DFT results

Task: estimate the DFT (PBEsol) result for Cd2SnSe2S2 in No. 42 (remark: doubtful).
Answer: average ε∞ 6.923 and polarization-averaged long-wavelength refractive index 2.631

Task: estimate the DFT (PBEsol) result for SrCaZn2Cl8 in No. 82.
Answer: average ε∞ 3.379, polarization-averaged long-wavelength refractive index 1.838 and Δn (ne − no) -0.031